Calculated properties

- CO2/RuAl(110) with mixed Al/Ru termination: optB88-vdW//rev-vdW-DF2 (remark: the same calculation in rev-vdW-DF2 missed its lab check on binding energies) harmonic Gibbs free energy of adsorption at 10 Pa and 200 °C 0.46 eV, harmonic Gibbs free energy of adsorption at 10 Pa and 300 °C 0.69 eV, harmonic Gibbs free energy of adsorption at 10 Pa and 400 °C 0.92 eV
- AlCpCl2 adsorbed on Al/Cu-terminated η2-CuAl(001) (axes b < c < a): rev-vdW-DF2 (remark: this method missed its lab check on binding energies) harmonic Gibbs free energy of adsorption at 10 Pa and 200 °C -0.93 eV, harmonic Gibbs free energy of adsorption at 10 Pa and 300 °C -0.66 eV, harmonic Gibbs free energy of adsorption at 10 Pa and 400 °C -0.39 eV
- Rh(CH3COCHCOCH3)3 adsorbed on the (100) face of rhodium, acac: acetylacetonate: rev-vdW-DF2 (remark: this method missed its lab check on binding energies) harmonic Gibbs free energy of adsorption at 10 Pa and 200 °C -1.20 eV, harmonic Gibbs free energy of adsorption at 10 Pa and 300 °C -0.83 eV, harmonic Gibbs free energy of adsorption at 10 Pa and 400 °C -0.47 eV
- SiFI3 adsorbed on the (110) facet of Mo5Si3 with Si as the terminating layer: optB88-vdW//rev-vdW-DF2 (remark: the same calculation in rev-vdW-DF2 missed its lab check on binding energies) harmonic Gibbs free energy of adsorption at 10 Pa and 200 °C 0.47 eV, harmonic Gibbs free energy of adsorption at 10 Pa and 300 °C 0.73 eV, harmonic Gibbs free energy of adsorption at 10 Pa and 400 °C 0.99 eV